DFT results

The (100) surface of MgZn2S2Te (Imm2) (6.0 Å film) was studied in HISS, where its calculated energy gap equals 2.90 eV. Within LDA, Ni3Mn (I4/mmm) (remark: not the ground state) is found to have an average DOS within approximately ±0.2 eV of the Fermi level of 1.723 states/eV per atom, an average band velocity magnitude at E_F of 1.667 10⁵ m/s, an electron spin polarization in an energy window around E_F of 38.55 % and a largest single-site spin moment (m_max) of 2.399 μB. Measurements on Ni3Mn (Pm-3m) find an ordered moment of 3.18 μB (powder, for Mn, ordered, W = 0.905, neutron diffraction). Ni2PtFe (Pm) was studied in r²SCAN, where its average DOS within approximately ±0.4 eV of the Fermi level equals 0.766 states/eV per atom, its electron spin polarization in an energy window around E_F equals -59.93 % and its largest single-site spin moment (m_max) equals 3.259 μB. Within r2SCAN+SOC, the Ru4WTi3(11-20) surface (R-3m) (10.8 Å film) is found to have a vacuum work function of 4.60 eV. A (10-10)-oriented film of ReBe2 (about 11 Å thick) was studied in MS-PBEl, where its average DOS within approximately ±0.2 eV of the Fermi level equals 0.446 states/eV per atom. HgRb2O2 (I4/mmm) was studied in HSE06, where its calculated lowest direct band-gap energy E_dir equals 3.640 eV. Within r²SCAN, the Co8V(110) surface (I4/mmm) (5.2 Å film) (remark: doubtful) is found to have a calculated energy gap of 0.00 eV. Within SevenNet-0 (machine-learned potential), SnAu6Rb2Si (R3m) is found to have an enthalpy of formation of -0.32 eV atom⁻¹.